Pd/Ru(0001) (single adatom)
functional: r2SCAN+rVV10
distance to the nearest Ru atom (at its lowest site): 2.57 Å
height above the clean surface's outermost atom (at its lowest site): 2.01 Å
Bader charge (at its lowest site): -0.16 e
magnitude of its Hirshfeld spin moment (at its lowest site): 0.00 μB